PBE0-D3(BJ) on r²SCAN+rVV10 geometries predicts that the reaction Si-Si + H2 → Si-H + H-Si of one molecule with one Si-Si bond in silicon-rich amorphous SiN:H network in which H makes up 13% of the atoms (Si52N56H16 cell) (one 2.37 Å bond picked to give a low product, attacked Si with 3 N + 1 Si and leaving Si with 3 N + 1 Si at 98°/98°/117° to the bond) (remark: not checked against measurements; the glass is a bond-switching model) has an initial-state energy (molecule next to the bond) referenced to the free gas and the bare glass of -0.12 eV.
PBE0-D3(BJ) on r²SCAN+rVV10 geometries gives the reaction Ti-O + H2 → Ti-H + H-O of one molecule with one Ti-O bond in vitreous SrTiO3 (at one 1.98 Å bond between the attacked Ti (bonded to 5 O) and the leaving O (bonded to 3 Ti and 1 Sr, at 96°, 107° and 156° to the bond), selected for its low transition state) (remark: not checked against measurements; a learned potential made the glass; other bonds change too; the search is unsure in glasses with a metal) an initial-state energy (molecule next to the bond) referenced to the free gas and the bare glass of 0.20 eV.
PBE0-D3(BJ) on r²SCAN+rVV10 geometries gives the reaction Si-O + NH3 → Si-NH2 + H-O of one molecule with one Si-O bond in densified non-crystalline SiO2 (representative scissile bond of 1.62 Å, attacked Si center 4-fold coordinated by O, departing O 2-fold by Si with a bond angle of 125°) (remark: not checked against measurements; the glass is a bond-switching model; other bonds change too) an initial-state energy (molecule next to the bond) referenced to the free gas and the bare glass of 0.85 eV.
r²SCAN on r²SCAN+rVV10 geometries predicts that the reaction As-As + H2 → As-H + H-As of one molecule with one As-As bond in vitreous As2Se3 (at one 2.54 Å bond picked for a low product, with the attacked As bonded to 2 Se and 1 As, and the leaving As to 2 Se and 1 As at angles of 84° and 114° to the bond) (remark: not checked against measurements; a learned potential made the glass) has an initial-state energy (molecule next to the bond) referenced to the free gas and the bare glass of 0.16 eV.
PBE0-D3(BJ) on r²SCAN+rVV10 geometries predicts that the reaction Si-O + CH3OH → Si-OCH3 + H-O of one molecule with one Si-O bond in vitreous HfSiO4 (single site chosen for a low-energy product: bond length 1.59 Å, Si under attack bound to 4 O, departing O bound to 1 Si and 1 Hf with a bond angle of 103°) (remark: not checked against measurements; a learned potential made the glass; other bonds change too; the search is unsure in glasses with a metal) has an initial-state energy (molecule next to the bond) referenced to the free gas and the bare glass of 0.23 eV.
PBE0-D3(BJ) on r²SCAN+rVV10 geometries predicts that the reaction W-O + H2 → W-H + H-O of one molecule with one W-O bond in vitreous WO3 (representative scissile bond of 2.02 Å, attacked W center 5-fold coordinated by O, departing O 2-fold by W with a bond angle of 170°) (remark: not checked against measurements; a learned potential made the glass; its cells are open ones, with large voids; the search is unsure in glasses with a metal) has an initial-state energy (molecule next to the bond) referenced to the free gas and the bare glass of -0.15 eV.
r²SCAN+rVV10 predicts that the reaction Al-O + H2 → Al-H + H-O of one molecule with one Al-O bond in vitreous LaAlO3 (at one 1.78 Å bond between the attacked Al (bonded to 4 O) and the leaving O (bonded to 3 Al and 1 La, at 91°, 92° and 175° to the bond), selected for its low transition state) (remark: not checked against measurements; a learned potential made the glass; the search is unsure in glasses with a metal) has an initial-state energy (molecule next to the bond) referenced to the free gas and the bare glass of -0.02 eV.
r²SCAN on r²SCAN+rVV10 geometries gives the reaction B-N + HCl → B-Cl + H-N of one molecule with one B-N bond in amorphous sp²-BN (for one 1.45 Å B–N bond chosen for its low-energy transition state, attacked B coordinated by 3 N, leaving N by 3 B, B–N–B angles 112° and 115° to that bond) (remark: not checked against measurements; the glass is a bond-switching model) an initial-state energy (molecule next to the bond) referenced to the free gas and the bare glass of -0.14 eV.
r²SCAN on r²SCAN+rVV10 geometries predicts that the reaction Si-O + H2 → Si-H + H-O of one molecule with one Si-O bond in amorphous Zn2SiO4 (at one 1.62 Å bond picked for a low transition state, with the attacked Si bonded to 4 O, and the leaving O to 1 Si and 2 Zn at angles of 120° and 141° to the bond) (remark: not checked against measurements; a learned potential made the glass; the search is unsure in glasses with a metal) has an initial-state energy (molecule next to the bond) referenced to the free gas and the bare glass of 0.54 eV.
PBE0-D3(BJ) on r²SCAN+rVV10 geometries gives the reaction Si-O + HBr → Si-Br + H-O of one molecule with one Si-O bond in borophosphosilicate glass with three B and two P to 14 Si (modelled as Si28B6P4O75) (at one 1.62 Å bond picked for a low transition state, with the attacked Si bonded to 4 O, and the leaving O to 2 Si at an angle of 137° to the bond) (remark: not checked against measurements; the glass is a bond-switching model) an initial-state energy (molecule next to the bond) referenced to the free gas and the bare glass of -0.40 eV.
rev-vdW-DF2 on r²SCAN+rVV10 geometries gives the reaction P=O + HCl → P(Cl)-OH of one molecule with one P=O bond in Si32P4O74 model of phosphosilicate glass with one phosphorus atom per eight silicon atoms (one reacting P=O bond (1.45 Å, chosen for a low TS), attacked P center bonded to 4 O in all, the bond's O to 1 P) (remark: not checked against measurements; the glass is a bond-switching model) an initial-state energy (molecule next to the bond) referenced to the free gas and the bare glass of -0.25 eV.
rev-vdW-DF2 on r²SCAN+rVV10 geometries predicts that the reaction Si-Si + HBr → Si-Br + H-Si of one molecule with one Si-Si bond in amorphous hydrogenated silicon carbide (a-SiC:H) containing 42 at.% hydrogen (Si40C44H60 model) (Si–Si scission at a site chosen as representative, 2.39 Å bond, target Si bound to 1 H, 2 C and 1 Si, leaving-group Si to 2 C and 2 Si at 95°, 115° and 130° to the cleaved bond) (remark: not checked against measurements; the glass is a bond-switching model) has an initial-state energy (molecule next to the bond) referenced to the free gas and the bare glass of 0.54 eV.